1. bare Rh(111), C atom (bonded to H and 2 C, and to Rh of the surface; one of 3 alike) of intact adsorbed pyridine, coverage 1.01 per nm²: RPBE ΔSCF on r2SCAN+rVV10 geometries (remark: not checked against measurements) core-level C 1s binding-energy shift (relative to C bonded to H and 2 C in gaseous pyridine, 1.39 and 1.39 Å from its heavy neighbours, after adding the adsorbate-free surface's work function) -1.47 eV
2. bare Mo(110), C atom (in C2H5; bonded to 2 H and C, and to 3 Mo of the surface) of reacted EtI (split into C2H5 (on Mo) and I (on Mo)), coverage 0.89 per nm²: PBEsol ΔSCF on r2SCAN+rVV10 geometries (remark: not checked against measurements; other products may be lower) core-level C 1s binding-energy shift (relative to C bonded to 2 H, C and I in gaseous EtI, after adding the adsorbate-free surface's work function) -2.12 eV
3. amorphous SiO₂ with a surface OH density of 4.1 nm⁻², C atom (in C7H20NSi, which has no bond to the surface; bonded to 2 H, N and C; one of 2 alike) of reacted SiMe3(NEt2) (turned into C7H20NSi (with H from the slab, with no bond to the surface)), surface coverage 0.69 nm⁻²: HSE06 ΔSCF on r2SCAN+rVV10 geometries (remark: not checked against measurements; one small patch, and a learned potential made the glass; the surface is metastable, as it has a lower form; other products may be lower) core-level C 1s binding-energy shift (relative to C bonded to 2 H, N and C in gaseous SiMe3(NEt2)) 0.97 eV
4. Ir(111) surface with a 1/4 ML (2×2) oxygen overlayer in fcc hollow sites, C atom (bonded to 3 H and C) of intact adsorbed EtOH, surface coverage 0.98 nm⁻²: RPBE ΔSCF on r2SCAN+rVV10 geometries (remark: not checked against measurements) core-level C 1s binding-energy shift (relative to C bonded to 3 H and C in gaseous EtOH, after adding the adsorbate-free surface's work function) -0.74 eV
5. fluorinated m-HfO₂(001) with 7.6 bridging F/nm², C atom (bonded to 3 H and O) of intact adsorbed MeOH, surface coverage 0.95 nm⁻²: PBEsol ΔSCF on r2SCAN+rVV10 geometries (remark: not checked against measurements; one of several forms of this termination; the surface is metastable, as it has a lower form) shift in carbon 1s binding energy from that of C bonded to 3 H and O in methanol vapor -0.13 eV
6. uncovered (111) face of In₂O₃ in its bixbyite form, C atom (in C3H9Si; bonded to 3 H and Si; C-Si 1.88 Å) of the adsorbed product of the step SiMe3(NMe2) → SiMe3* + NMe2*, surface coverage 0.56 nm⁻²: r2SCAN ΔSCF on r2SCAN+rVV10 geometries (remark: not checked against measurements; the product may have lower forms) C 1s BE shift referenced to C attached to 3 H and one Si in TMSDMA vapor -0.15 eV, initial-state contribution to the C 1s core-level shift relative to C bonded to 3 H and Si in gas-phase SiMe3(NMe2) 0.94 eV, final-state contribution to the C 1s core-level shift relative to C bonded to 3 H and Si in gas-phase SiMe3(NMe2) -1.09 eV
7. clean Cu(111), C atom (in C6H15InN; bonded to 3 H and In) of reacted (3-dimethylaminopropyl)dimethylindium (split into C6H15InN (on Cu) and CH3 (on Cu)), surface coverage 1.14 nm⁻²: RPBE ΔSCF on r2SCAN+rVV10 geometries (remark: not checked against measurements; other products may be lower) core-level C 1s binding-energy shift (relative to C bonded to 3 H and In in gaseous InMe2(dmp), after adding the adsorbate-free surface's work function) -0.65 eV
8. bare Si(100), with buckled dimers (p(2×2)), C atom (bonded to 2 H, N and C; one of 2 alike) of intact adsorbed HNEt2, coverage 0.85 per nm²: r2SCAN ΔSCF on r2SCAN+rVV10 geometries (remark: not checked against measurements) core-level C 1s binding-energy shift (relative to C bonded to 2 H, N and C in gaseous HNEt2) 0.26 eV, initial-state part of the C 1s shift (relative to C bonded to 2 H, N and C in gaseous HNEt2) 2.19 eV, final-state (screening) part of the C 1s shift (relative to C bonded to 2 H, N and C in gaseous HNEt2) -1.93 eV
9. hydroxylated α-Al₂O₃(0001) surface with 15.3 bridging OH groups per nm², C atom (bonded to 3 H and C; one of 3 alike) of intact adsorbed AlEt3, surface coverage 0.73 nm⁻²: HSE06 ΔSCF on r2SCAN+rVV10 geometries (remark: not checked against measurements) C 1s CLS (zero at C attached to 3 H and C in gas-phase AlEt3) -1.74 eV
10. SiO2 on the polar faces of 4H-SiC (model 4), C atom (bonded to 3 Si at 1.79 to 1.80 Å; 2.0 Å from the defect's centre; 5.9 Å into the 4H-SiC from the interface at the C face (000-1) of 4H-SiC) at a Si vacancy (charge -2; spin moment 2 μB; 3.9 Å into the 4H-SiC from the interface at the C face (000-1) of 4H-SiC) in a stack: PBEsol ΔSCF on HSE06 geometries (remark: atoms' shifts narrowly missed their lab check; one small model of the interface; the mean of any spin-split line) C 1s core-level shift (CLS) referenced to the same atom in the defect-free cell -2.38 eV
11. CoSi₂(111) (bare, Si-Co-Si termination), C atom (bonded to H and C, and to Si and Co of the surface; one of 2 alike) of intact adsorbed C2H2, surface coverage 0.91 nm⁻²: PBEsol ΔSCF on r2SCAN+rVV10 geometries (remark: not checked against measurements) C 1s core-level shift (CLS) referenced to gas-phase C₂H₂ (C bonded to H and C) after addition of the adsorbate-free substrate's work function -2.72 eV
12. clean W(110), C atom (bonded to 3 H and N; one of 3 alike) of intact adsorbed NMe3, surface coverage 0.88 nm⁻²: r2SCAN ΔSCF on r2SCAN+rVV10 geometries (remark: not checked against measurements) core-level C 1s binding-energy shift (relative to C bonded to 3 H and N in gaseous NMe3, after adding the adsorbate-free surface's work function) -0.67 eV, initial-state part of the C 1s shift (relative to C bonded to 3 H and N in gaseous NMe3, after adding the adsorbate-free surface's work function) 1.83 eV, final-state (screening) part of the C 1s shift (relative to C bonded to 3 H and N in gaseous NMe3, after adding the adsorbate-free surface's work function) -2.50 eV
13. TiN(111) with a complete O monolayer at the would-be N positions and 1/3 ML of H bound to O, C atom (in a molecule with no bond to the surface; bonded to 3 H and N; one of 3 alike) of intact adsorbed NMe3, surface coverage 1.08 nm⁻²: PBEsol ΔSCF on r2SCAN+rVV10 geometries (remark: not checked against measurements; an idealized termination; the hole is probably overscreened in this small cell; a charge-transfer final state, so the main line may lie higher) core-level C 1s binding-energy shift (relative to C bonded to 3 H and N in gaseous NMe3, after adding the adsorbate-free surface's work function) -0.24 eV
14. bare (001) surface of C54-TiSi₂, C atom (bonded to H, 2 C and Mg, and to Ti of the surface) of intact adsorbed MgCp2, surface coverage 0.64 nm⁻²: r2SCAN ΔSCF on r2SCAN+rVV10 geometries (remark: not checked against measurements; the thin slab distorts; the surface is metastable, as it has a lower form; partly dissociated, with a bond stretched by over 18%) core-level C 1s binding-energy shift (relative to C bonded to H, 2 C and Mg in gaseous MgCp2, after adding the adsorbate-free surface's work function) -1.75 eV, initial-state part of the C 1s shift (relative to C bonded to H, 2 C and Mg in gaseous MgCp2, after adding the adsorbate-free surface's work function) 0.48 eV, final-state (screening) part of the C 1s shift (relative to C bonded to H, 2 C and Mg in gaseous MgCp2, after adding the adsorbate-free surface's work function) -2.23 eV
15. Ru(0001)-(1×1)-H with H in all fcc hollows, C atom (in C5H9N2, which has no bond to the surface; bonded to H and 2 N) of reacted 1,3-dimethylimidazol-2-ylidene (turned into C5H9N2 (with H from the slab, with no bond to the surface)), surface coverage 0.99 nm⁻²: RPBE ΔSCF on r2SCAN+rVV10 geometries (remark: not checked against measurements; other products may be lower; a charge-transfer final state, so the main line may lie higher) core-level C 1s binding-energy shift (relative to C bonded to 2 N in gaseous IMe, after adding the adsorbate-free surface's work function) 1.70 eV
16. NH₂/NH-terminated β-Si₃N₄(0001) with 6.0 NH₂ nm⁻² and 6.0 NH nm⁻², C atom (in CH3; bonded to 3 H, and to N of the surface) of reacted CH2 (turned into CH3 (with H from the slab, on N)), surface coverage 0.67 nm⁻²: HSE06 ΔSCF on r2SCAN+rVV10 geometries (remark: not checked against measurements; other products may be lower) C 1s binding energy shift relative to C bonded to 4 H in gas-phase CH₄ -0.98 eV
17. clean Co(0001), C atom (in C10H8Co; bonded to 2 C and Co, and to 2 Co of the surface; one of 2 alike) of reacted CoCp2 (split into C10H8Co (on Co) and 2 × H (on Co)), surface coverage 1.19 nm⁻²: r2SCAN ΔSCF on r2SCAN+rVV10 geometries (remark: not checked against measurements; other products may be lower) XPS chemical shift of C 1s vs. C bonded to 4 H in CH₄(g) (adsorbate-free surface work function added) -1.70 eV, initial-state component of the C 1s XPS chemical shift with respect to C coordinated by 4 H in gaseous CH₄, after addition of the adsorbate-free substrate's work function 2.77 eV, final-state (FS) term of the C 1s CLS (ref. C bound to 4 H in CH₄ gas, adsorbate-free surface WF added) -4.47 eV
18. bare RuAl(110), C atom (in C8H12Pt; bonded to 3 C) of reacted Pt(MeCp)Me3 (split into C8H12Pt (on Al and Ru), CH3 (on Al and Ru) and H (on Ru)), coverage 1.00 per nm²: PBEsol ΔSCF on r2SCAN+rVV10 geometries (remark: not checked against measurements; other products may be lower) core-level C 1s binding-energy shift (relative to C bonded to 3 C and Pt in gaseous Pt(MeCp)Me3, after adding the adsorbate-free surface's work function) -1.84 eV
19. bare amorphous InGaZnO4, C atom (in C2H5; bonded to 3 H and C) of reacted InEt3 (split into C4H10In (on O) and C2H5 (on In)), coverage 0.86 per nm²: HSE06 ΔSCF on r2SCAN+rVV10 geometries (remark: not checked against measurements; one small patch, and a learned potential made the glass; other products may be lower) core-level C 1s binding-energy shift (relative to C bonded to 3 H and C in gaseous InEt3) 0.68 eV
20. clean (110) surface of NiAl, C atom (bonded to O and Co, and to Ni of the surface) of intact adsorbed Co(CO)3(NO), surface coverage 1.08 nm⁻²: RPBE ΔSCF on r2SCAN+rVV10 geometries (remark: not checked against measurements) ΔBE(C 1s) vs. C bonded to O and Co in Co(CO)₃(NO)(g), bare-surface work function added -3.25 eV
21. 4H-carborundum, C self-interstitial neighboring the H interstitial, 4H polytype, charge -1, on the C site with 4 Si at 1.88 to 1.90 Å, atom: C with 1 H at 1.09 Å, 1 C at 1.47 Å and 2 Si at 1.72 to 1.84 Å, part of the defect: PBEsol ΔSCF on r2SCAN geometries (remark: such values missed their lab check; it made C-H's shift too negative) C 1s XPS chemical shift vs. the mean of all carbon sites in the defect-free crystal -1.01 eV
22. hydroxylated MgO(111), with 13.1 bridging OH per nm², C atom (bonded to 3 H and Al; one of 3 alike) of intact adsorbed AlMe3, coverage 1.09 per nm²: HSE06 ΔSCF on r2SCAN+rVV10 geometries (remark: not checked against measurements) C 1s XPS chemical shift vs. gas-phase Al(CH3)3 (its C bonded to 3 H and Al) -3.11 eV